Simulation summary

r2SCAN+rVV10 gives XeF$_2$ adsorbate on a clean RuAl(110) substrate (coverage 1.00 per nm², reacted: split into Xe (on Ru), F (on Al) and F (on Al and Ru), 2 Xe-F bonds opened) a shortest bond from adsorbate Xe to surface Ru of 2.93 Å, a shortest bond from adsorbate F to surface Ru of 2.42 Å and a shortest bond from adsorbate F to surface Al of 1.76 Å.